DFT results

HSE06 predicts that nitrogen replacing oxygen (N_{O}) in rutile SnO₂ (P4₂/mnm) (charge +3, spin 1, about C1 symmetry, nucleus: Sn with 6 O at 1.96 to 2.30 Å, 3.15 Å from the atom with the most spin) (remark: this charge is never the stable one; the isotropic part lacks core polarization) has a smallest-magnitude principal value of the ¹¹⁹Sn hyperfine tensor of -29.3 MHz, a principal ¹¹⁹Sn hyperfine coupling constant of intermediate magnitude of -30.6 MHz and a largest-magnitude principal value of the ¹¹⁹Sn hyperfine tensor of -50.9 MHz. HSE06 gives the tin–vacancy complex (Sn_{Si}–V_{O}) in low quartz (SiO₂) (charge +1, spin 1/2, about C1 symmetry, nucleus: Sn with 3 O at 1.93 to 1.95 Å, part of the defect and with the most spin) (remark: this charge is never the stable one; the isotropic part lacks core polarization) a smallest-magnitude principal value of the ¹¹⁹Sn hyperfine tensor of -12741 MHz, a principal ¹¹⁹Sn hyperfine coupling constant of intermediate magnitude of -12758 MHz and a largest-magnitude principal value of the ¹¹⁹Sn hyperfine tensor of -13827 MHz. HSE06 gives the tin–zinc complex (Sn_{Si}–Zn_{Si}) in diamond cubic Si (charge -1, spin 1/2, about C3v symmetry, nucleus: Sn with 3 Si at 2.53 to 2.54 Å and 1 Zn at 2.66 Å, part of the defect and with the most spin) (remark: the isotropic part lacks core polarization) a smallest-magnitude principal value of the ¹¹⁹Sn hyperfine tensor of -1158 MHz, a principal ¹¹⁹Sn hyperfine coupling constant of intermediate magnitude of -1158 MHz and a largest-magnitude principal value of the ¹¹⁹Sn hyperfine tensor of -2129 MHz.